First-principles data

Pb2SSe (Amm2)
functional: r2SCAN
remark: doubtful: it includes the strain energy of another functional's geometry
ΔEf: -0.6 eV/atom